- anatase (TiO2), point defect Co_{Ti}, charge -1, spin 2, about Cs symmetry, nucleus: Co with 6 O at 1.88 to 2.09 Å, part of the defect and with the most spin: PBEsol on HSE06 geometries (remark: not checked against measurements) e²Qq/h (⁵⁹Co) 171 MHz